Compound & Symmetry & Method & Result \\
\hline
TiTaRu₂ & P4/mmm & DFT (r2SCAN) & average DOS within approximately ±0.2 eV of the Fermi level 0.713 states/eV per atom; ⟨vF⟩ 3.200 10⁵ m/s; polarization-averaged intraband plasma energy 4.500 eV; Drude ħω_p (ab-plane component) 4.544 eV; intraband plasma frequency ωp (E ∥ c) 4.411 eV; mean ρ0 × λ over crystal directions 10.81 10⁻¹⁶ Ω m² \\
purple gold (AuAl₂) & - & DFT (r2SCAN) & average DOS within approximately ±0.2 eV of the Fermi level 0.293 states/eV per atom; ⟨vF⟩ 11.23 10⁵ m/s; polarization-averaged intraband plasma energy 7.753 eV; mean ρ0 × λ over crystal directions 10.10 10⁻¹⁶ Ω m² \\
AlCu₃ & P6̄m2 & RPBE & average DOS within approximately ±0.2 eV of the Fermi level 0.224 states/eV per atom; ⟨vF⟩ 8.634 10⁵ m/s \\
NbC₂ & P6/mmm & DFT-PBE & average DOS within approximately ±0.2 eV of the Fermi level 0.456 states/eV per atom; ⟨vF⟩ 8.099 10⁵ m/s \\